Calculated properties

amorphous SiO₂ slab bearing 4.1 OH per square nanometer of surface, band of the O-H stretch of hydrogen-bonded OH bonded to Si (the lower in wavenumber of 2 such; one mode per cell) at the reacting site before the step O-H* + SiMe3(NEt2) → O-SiMe2(NEt2)* + CH4, simulation cell of 1.5 nm²
functional: rev-vdW-DF2
remark: such values missed their lab check in r2SCAN+rVV10; one small patch, and a learned potential made the glass
harmonic vibrational frequency: 3288 cm^-1